Simulation summary

Formula, Space group, Case, Method, Remark, Result
wurtzite AlN, P63mc, "S on N's site next to Sc on Al's site, charge 0, spin 1/2, about Cs symmetry", r²SCAN on HSE06 geometries, -, total aluminum spin population 0.24 electrons; total nitrogen spin population 0.17 electrons; total sulfur spin population 0.08 electrons; total scandium spin population 0.51 electrons
alpha-Al2O3, R-3c, "interstitial Ir, charge -2, spin 1/2, about C1 symmetry", DD-PBE0 on HSE06 geometries, "a lower, rearranged state exists", total aluminum spin population 0.03 electrons; total iridium spin population 0.68 electrons; total oxygen spin population 0.29 electrons